DFT results

Within HSE06 hybrid DFT, Li3AgGe2O6 [P21] is found to have a mean separation ⟨d⟩ between silver and its 2 closest neighbors of 2.305 Å and a mean separation ⟨d⟩ between lithium and its 2 closest neighbors of 2.011 Å. Within DFT (PBEsol), KAgB2O4 [Cm] is found to have a mean separation ⟨d⟩ between silver and its 2 closest neighbors of 2.053 Å and a mean separation ⟨d⟩ between potassium and its 2 closest neighbors of 2.598 Å. Within r2SCAN meta-GGA, Na3AgAu2C6 [C2/m] is found to have a mean separation ⟨d⟩ between silver and its 2 closest neighbors of 2.037 Å and a mean separation ⟨d⟩ between gold and its 2 closest neighbors of 1.983 Å.